DFT results

compound & symmetry & case & method & remark & maximum zone-center phonon frequency (no LO-TO splitting) [cm⁻¹] \\
\hline
Cr-Ni-Zn compound CrNi3Zn2 & P4/mmm & same cell size and shape as MoNi3Zn2 & r²SCAN & without LO-TO splitting & 256 \\
kesterite Cu2ZnGeS4 & I-4 & - & r²SCAN & without LO-TO splitting & 367 \\
Na2CaMgAs2 & P-4m2 & - & PBEsol & without LO-TO splitting & 272 \\
magnesium indium nitride Mg2InN & R-3m & - & PET-OMat-S (machine-learned potential) & without LO-TO splitting & 474 \\
Ru-Ni compound Ru5Ni & P-6m2 & 10 GPa & r²SCAN & without LO-TO splitting & 290 \\
CdAs2 & I4122 & - & r²SCAN & without LO-TO splitting & 255 \\
LiOsF6 & P312 & - & PBEsol+U & without LO-TO splitting & 663 \\
titanium tungsten chromium carbide TiWCrC3 & P3m1 & - & r²SCAN & without LO-TO splitting & 689 \\
indium gallium aluminum phosphide InGaAlP3 & Cm & - & PET-OMAD-S+D3(BJ) (machine-learned potential) & without LO-TO splitting & 434 \\
Sr-Cu-Sn compound Sr2CuSn3 & Cm & - & MACE-MPA-0 (machine-learned potential) & without LO-TO splitting & 147 \\
Hf-Ti-Zn-Ga compound HfTiZnGa & I-4m2 & - & LDA & without LO-TO splitting & 261 \\
Ta-W-Mo compound Ta2W4Mo & R-3m & uniaxial strain ∥ [0001]: +1.6%, transverse dimensions constant & PET-MAD-S 1.6 (machine-learned potential) & without LO-TO splitting & 202 \\